Simulation summary

We ran r2SCAN on Si on C's site near the interface of nitrided SiO2 on the polar faces of 4H-SiC (6.4 Å into the 4H-SiC from interface 1, the Si face, (0001), of 4H-SiC against nitrided SiO2, at a site bonded to 4 Si) (remark: one site in one model; shallow levels aren't counted) and found that its stable charge state q at E_F = E_V (4H-SiC) is 1 e and its q(E_F = E_C), 4H-SiC is 0.00 e.